{"compound": "Sc3SiSe", "space_group": "P21/m", "system": "(100) surface, 14.9 Å film", "method": "optB86b-vdW", "density of states N(E) averaged over approximately EF ± 0.2 eV [states/eV per atom]": 1.094}
{"compound": "orthorhombic Zr₃MoRu₂Si₃", "space_group": "Amm2", "method": "r²SCAN", "density of states N(E) averaged over approximately EF ± 0.2 eV [states/eV per atom]": 0.323}
{"compound": "full-Heusler HfNi2Sn", "space_group": "Fm-3m", "system": "(110) surface, 8.8 Å film", "method": "HSE06", "density of states N(E) averaged over approximately EF ± 0.2 eV [states/eV per atom]": 0.458}
{"compound": "orthorhombic Ag₅Sn", "space_group": "Cmmm", "system": "(100) surface plane, 8.4 Å thick film", "method": "r²SCAN", "density of states N(E) averaged over approximately EF ± 0.2 eV [states/eV per atom]": 0.277}